Computed values

Formula & System & Theory & Remark & Φ_n (P pointing away from the interface) [eV] & Φ_n (P pointing toward the interface) [eV] & E_F − E_V at the interface that the polarisation points away from [eV] & φ_Bp at the interface where P points from the film into the electrode [eV] \\
\hline
tetragonal PbTiO3(001) film (space group P4mm) between two short-circuited SrO-terminated SrRuO3(001) electrodes & 17 cation planes thick, ending in TiO2, cubic perovskite SrRuO3 strained to fit the film, abrupt single-domain model, with Sn in place of all the outermost cations at its top interface, polarized toward the top interface & RPBE on r²SCAN+rVV10 geometries & the same calculation in HSE06 missed its lab check; sensitive to spin; a band edge is near the Fermi level in r2SCAN+rVV10, so carriers may spill into the film & 1.05 & -0.14 & 0.59 & 1.78 \\